We ran r2SCAN+U+rVV10 on triclinic SnCoF₇ (space group P1̄, no. 2) and found that its energy of formation is -2.4 eV per atom.
When triclinic BaAl₂O₆Te (space group P1̄, no. 2) is calculated with DFT-r2SCAN, the energy of formation is -2.6 eV per atom.
We ran r2SCAN+rVV10 on Ag17Pt4Se11 (space group P-3) (no spin) and found that its energy of formation is -0.2 eV per atom.
When Zn₂SiO₄ phase II is calculated with DFT-r2SCAN, the energy of formation is -2.2 eV per atom. Measurements on Zn2SiO4 (phenakite type, R-3) find a formation enthalpy of -1636.8 kJ/mol, or -2.4235 eV/atom.
When Mg2ZrO3 (space group P31m) is calculated with DFT-r2SCAN, the energy of formation is -2.8 eV per atom.
We ran DFT-PBEsol on tetragonal NiBaSi₂O₆ (space group I4/mmm, no. 139) and found that its energy of formation is -2.5 eV per atom.
When VPd6Te2 (space group I4mm) is calculated with DFT-r2SCAN, the energy of formation is -0.3 eV per atom.
When SnO (space group P21/c) is calculated with r2SCAN+rVV10, the energy of formation is -1.4 eV per atom. In experiments on SnO (P4/nmm), the formation enthalpy is -280.7 kJ/mol (298 K).
When monoclinic B₅C₂ (space group C2, no. 5) is calculated with DFT-r2SCAN, the energy of formation is -0.1 eV per atom.
We ran DFT-r2SCAN on tetragonal GaCuMn₂ (space group I4/mmm, no. 139) and found that its energy of formation is -0.1 eV per atom.
We ran r2SCAN+rVV10 on orthorhombic Bi₅Ta₃ (space group Pmma, no. 51) and found that its energy of formation is 0.0 eV per atom.
When orthorhombic Sn₂Hf (space group Cmcm, no. 63) is calculated with DFT-r2SCAN, the energy of formation is -0.2 eV per atom.